Computed values

NH₂-covered Si-terminated IrSi(011) (cell axes b < a < c), 1.57 nm² cell
functional: optB88-vdW//rev-vdW-DF2
remark: not checked against measurements; the surface itself rearranges; at best metastable in rev-vdW-DF2
E_f per adsorbate at 15.3 nm⁻² (average, referenced to NH₃(g) and H₂(g)): 0.21 eV

Si(111), with one OH on each top Si atom, recoil ejection of H from the surface, kick along the outward normal to the H atom, which has 1 H-O bond to the surface and lies 0.01 Å below the highest atom, 1.15 nm² cell at 0 K, one trajectory after a recoil of 5.394 eV
functional: r2SCAN molecular dynamics
local moment μ_H (within atomic spheres, t = 1.76 fs): 0.00 μB
local moment μ_H (within atomic spheres, t = 4.14 fs): 0.00 μB
local moment μ_H (within atomic spheres, t = 9.08 fs): 0.33 μB
local moment μ_H (within atomic spheres, t = 16.5 fs): 0.38 μB